Formula	Space group	System	Functional	Remark	Result
gas-phase dissociative ionization e⁻ + InMe2(OSiH3) → InMe2⁺ + SiH3O + 2 e⁻	-	-	B2GP-PLYP-D3(BJ)//ωB97X-D3(BJ)	not checked against measurements	reaction threshold energy from thermochemistry at 0 K 10.16 eV
polar orthorhombic (Pca21) ZrO2 with Ca on 3.12% of the cation sites and compensating vacancies on 1.56% of the O sites	-	(001) film at -2% biaxial strain, one quasi-random Zr31CaO63 cell, lowest unconstrained path found for polarization reversal in 32 formula units	HSE06 on r2SCAN+rVV10 geometries	not checked against measurements	ferroelectric switching energy barrier 24.9 meV per formula unit
GeSi3	P-4m2	Cu_Ge defect, ordered alloy	HSE06	-	minimum Cu–Si interatomic distance in charge state 0 2.31 Å; magnitude of the Cu displacement from its lattice site for defect charge 0 0.01 Å; minimum Cu–Si interatomic distance in charge state -1 2.27 Å; magnitude of the Cu displacement from its lattice site for defect charge -1 0.08 Å; minimum Cu–Si interatomic distance in charge state -2 2.26 Å; magnitude of the Cu displacement from its lattice site for defect charge -2 0.04 Å
Ti substituting for one Al atom at a depth of 4.2 Å in Al/Ni-terminated NiAl(110)	-	-	rev-vdW-DF2	-	h_Ti above the clean-surface top atomic plane -4.13 Å; distance of Ti from the ideal lattice position 0.04 Å; shortest d(Ti–Ni) 2.48 Å; shortest d(Ti–Al) 2.89 Å; QTAIM charge of Ti 1.24 e; maximum host-atom displacement Δr_max 0.05 Å
loss of one F atom from adsorbed CoF2 to the Co/Si-terminated CoSi(100) surface, leaving CoF* and F*	-	-	r2SCAN+rVV10//rev-vdW-DF2	the same calculation in rev-vdW-DF2 missed its lab check; the energy of spin polarization is rev-vdW-DF2's; no saddle, as the path falls straight to the products; the slab's lower magnetic state isn't used	top of the proposed energy profile, referenced to the adsorbed reactant 0.13 eV
4H-SiC(0001), with one H on each top Si atom	-	etch step (*C)3SiH + H(g) → (*C)2SiH2 + *C• (H• breaking the Si-C back bond, from the Si side), 0.98 nm² cell	transition-state theory on RPBE//r2SCAN+rVV10	r2SCAN+rVV10 missed its lab check on barriers; a lower path may exist; on the hexagonally stacked one of this polytype's two terraces; semilocal DFT tends to lower or remove radicals' barriers	log10 of the reaction rate per free site in s⁻¹ from the gas phase at 1 Torr and 25 °C -6.5; log10 of the reaction rate per free site in s⁻¹ from the gas phase at 1 Torr and 250 °C -1.6; log10 of the reaction rate per free site in s⁻¹ from the gas phase at 1 Torr and 600 °C 0.9
the gas-phase protolysis Al(CH3)2Cl + N2H4 → Al(NH2NH)(CH3)Cl + CH4	-	-	transition-state theory with Eckart tunneling on ωB97M-V//ωB97X-D3(BJ)	this method missed its lab check on rates	log10 rate constant (cm3 molecule-1 s-1, 100 °C, high-P limit) -17.0; log10 rate constant (cm3 molecule-1 s-1, 200 °C, high-P limit) -16.5; log10 rate constant (cm3 molecule-1 s-1, 300 °C, high-P limit) -16.1; log10 rate constant (cm3 molecule-1 s-1, 400 °C, high-P limit) -15.8
unsupported 8-cation-layer (011) slab cleaved from ferroelectric o-ZrO2 (Pca21)	-	c-axis polarization, NH-for-O substitution on both sides of the slab (3 per side, cell area 38 Å²)	PBEsol on r2SCAN+rVV10 geometries	not checked against measurements; includes the effect of the field from its faces' net charge; it may have no barrier to the lower form; rough, as the bare film leaves this phase; only metastable	reaction energy relative to the bare film per O replaced by NH, with NH3 consumed and H2O released (negative if favorable) 1.217 eV